{"formula": "Cs5H3F2", "sg": "C2/m", "xc": "DFT (PBEsol)", "ΔEf [eV/atom]": -1.18}
{"formula": "VF2Cl2", "sg": "P2/c", "case": "under an applied pressure of 3 GPa", "xc": "r2SCAN meta-GGA", "magnetic moment per atom [μB/atom]": 0.20}
{"formula": "TiMo7", "sg": "P4/mmm", "xc": "r2SCAN meta-GGA", "remark": "without LO-TO splitting", "ω_max(Γ) [1/cm]": 299}
{"formula": "CaFeCoSi2", "sg": "I-4m2", "xc": "PET-OMat-S (machine-learned potential)", "average volume per atom [Å^3/atom]": 15.3}
{"formula": "Ba4AuZn", "sg": "P4/mmm", "case": "in the Ba4CuZn lattice", "xc": "optPBE-vdW", "theoretical E_gap [eV]": 0.00}
{"formula": "Zr4V4SiGe3", "sg": "I4mm", "xc": "HSE06 hybrid DFT", "ΔEf [eV/atom]": -0.84}
{"formula": "A15 Nb3Sn", "sg": "Pm-3n", "xc": "SCAN+rVV10", "remark": "doubtful: the average over energy may be far from the value at the Fermi level itself, and can even change the other way", "DOS near EF (about ±0.2 eV) [states/eV per atom]": 1.406}
{"formula": "ScRhGa5", "sg": "P4/mmm", "xc": "MS2", "ΔEf [eV/atom]": -0.61}